DFT-r2SCAN run on Al2SiO5 (P42/mnm) finished: ΔEf = -3.0 eV per atom; vs experiment: Al2SiO5 (sillimanite, Pnma): formation enthalpy = -2587.8 kJ/mol (298 K)